Calculated properties

CdZr/a-HfO<sub>2</sub> stack / r2SCAN with HSE06 band edges (remark: a learned potential made the glass; doubtful) / hole barrier: 4.30 eV
Hf<sub>3</sub>Ru/a-ZrO<sub>2</sub> stack / r2SCAN with HSE06 band edges (remark: a learned potential made the glass; doubtful) / hole barrier: 4.23 eV
Hf<sub>3</sub>In/a-Al<sub>2</sub>O<sub>3</sub> stack / r2SCAN with HSE06 band edges (remark: a learned potential made the glass; doubtful) / hole barrier: 4.49 eV
Zn<sub>3</sub>Nb/a-SiO<sub>2</sub> stack / r2SCAN with HSE06 band edges (remark: a learned potential made the glass; doubtful) / hole barrier: 5.38 eV
orthorhombic CaAg(010)/rhombohedral Bi<sub>2</sub>Se<sub>3</sub>(0001) / r2SCAN+rVV10 with HSE06 band edges (remark: this method failed a lab check: a barrier's change between two metals on one substrate) / hole barrier: 0.947 eV
AuIn<sub>2</sub>(111)–monolayer Bi<sub>2</sub>Te<sub>3</sub> interface / r2SCAN+rVV10 with HSE06 band edges (remark: this method failed a lab check: a barrier's change between two contacts, against spectra) / hole barrier: 1.37 eV
cubic CoSi(100)/β-BiF<sub>3</sub>(100), coincidence cell 2 / r2SCAN+rVV10 with HSE06 band edges (remark: this method failed a lab check: a barrier's change between two metals on one substrate) / hole barrier: 4.49 eV
MoTa/a-Al<sub>2</sub>O<sub>3</sub> stack / r2SCAN with HSE06 band edges (remark: a learned potential made the glass; doubtful) / hole barrier: 4.47 eV